Simulation summary

Ti10TaNb (C2/m) / r2SCAN / density of states within about 0.4 eV of the Fermi energy 1.457 states/eV per atom / ΔH_mix relative to Ti5Ta (Cmmm) and Ti5Nb (Cmmm) 0.719 meV atom⁻¹
Au1 Ni1 Pt1 Zn3 Zr3 (P3, trigonal) / r2SCAN / density of states within about 0.4 eV of the Fermi energy 0.564 states/eV per atom
Al1 C3 Mo2 Ti2 (P3m1, trigonal), N on the C site (NC) (site 6 of 6), 5.56% N / HSE06 / density of states within about 0.4 eV of the Fermi energy 0.322 states/eV per atom
fcc gold / WC+SOC / density of states within about 0.4 eV of the Fermi energy 0.295 states/eV per atom
Fe1 Ni9 Zr2 (P4/mmm, tetragonal), neutral Zr-on-Ni antisite (ZrNi) (site 4 of 4), 48-atom cell / SOGGA11 / density of states within about 0.4 eV of the Fermi energy 0.590 states/eV per atom / spin polarization near the Fermi level -27.28 % / total magnetization of the cell 16.35 μ_B / largest local magnetic moment (spin contribution) 2.873 μ_B
Ba1 Ga1 Zn3 (I4mm, tetragonal), neutral Ba vacancy (VBa), 25-atom cell / r2SCAN / density of states within about 0.4 eV of the Fermi energy 0.491 states/eV per atom
Co1 In5 La1 (P4/mmm, tetragonal) / OFR2 / density of states within about 0.4 eV of the Fermi energy 0.478 states/eV per atom
Ga2 Mn1 (P4/mmm, tetragonal), Mo on the Mn site (MoMn), 25% Mo / TASK / density of states within about 0.4 eV of the Fermi energy 0.335 states/eV per atom / spin polarization near the Fermi level -34.56 % / total magnetization of the cell 9.013 μ_B / largest local magnetic moment (spin contribution) 3.615 μ_B
Mn5Si3-type Zr5Si3 (P63/mcm), Pb substituting for Si, 5.56% Pb / PBEsol / density of states within about 0.4 eV of the Fermi energy 0.527 states/eV per atom
Ag5 Au6 Ge1 (Immm, orthorhombic) / PBEsol / density of states within about 0.4 eV of the Fermi energy 0.310 states/eV per atom
HfTi3Ni3Si5 (Pm) / BEEF-vdW / density of states within about 0.4 eV of the Fermi energy 0.679 states/eV per atom
C1 N2 Nb3 (P21, monoclinic) / PBEsol (remark: doubtful: it relaxed to a cell whose proportions differ from the given one's by over 8%) / density of states within about 0.4 eV of the Fermi energy 0.343 states/eV per atom / Hill-averaged shear modulus GH 190.6 GPa / modulus of elasticity (Hill average) 479.9 GPa / Hill-averaged Poisson ratio 0.259 / longitudinal wave velocity of the polycrystalline aggregate 8.386 km/s / transverse elastic wave velocity in the polycrystal 4.785 km/s
Co1 Hf1 Si1 (Pnma, orthorhombic) / vdW-DF-C09 / density of states within about 0.4 eV of the Fermi energy 0.683 states/eV per atom
Au1 In2 Yb1 (Cmcm, orthorhombic) / HSE06 / density of states within about 0.4 eV of the Fermi energy 0.263 states/eV per atom
Cu3 Li1 (R-3m, rhombohedral) / r²SCAN+rVV10 / density of states within about 0.4 eV of the Fermi energy 0.266 states/eV per atom
cubic perovskite BaNbO3 (Pm-3m, cubic), Ge on the Nb site (GeNb), 25% Ge / r2SCAN / density of states within about 0.4 eV of the Fermi energy 0.295 states/eV per atom
C2 Cr1 Ti1 (P63/mmc, hexagonal), neutral Cr vacancy (VCr), 32-atom cell / r2SCAN / density of states within about 0.4 eV of the Fermi energy 0.396 states/eV per atom
Ti2AlN (P63/mmc) / rMS-RPBEl / density of states within about 0.4 eV of the Fermi energy 0.429 states/eV per atom
Ag1 Cu4 Ti3 (Pmm2, orthorhombic) / r2SCAN / density of states within about 0.4 eV of the Fermi energy 0.758 states/eV per atom
Ba2 O9 Ti5 (P4/mmm, tetragonal), neutral Ti vacancy (VTi) (6-fold site), 32-atom cell / r²SCAN+D3(BJ)-ATM / density of states within about 0.4 eV of the Fermi energy 0.297 states/eV per atom
C1 Mo4 N7 Zr4 (Pm, monoclinic) / HSEsol / density of states within about 0.4 eV of the Fermi energy 0.301 states/eV per atom
Cr1 Nb2 (I4/mmm, tetragonal), neutral H in an interstitial position (H_i), 27-atom cell / HSEsol / density of states within about 0.4 eV of the Fermi energy 0.728 states/eV per atom
Ba1 Cu2 O3 (P2/m, monoclinic) / OFR2 / density of states within about 0.4 eV of the Fermi energy 0.299 states/eV per atom
Al1 Cu2 Ta1 (P4/mmm, tetragonal), neutral Al vacancy (VAl), 32-atom cell / SOGGA11 / density of states within about 0.4 eV of the Fermi energy 0.555 states/eV per atom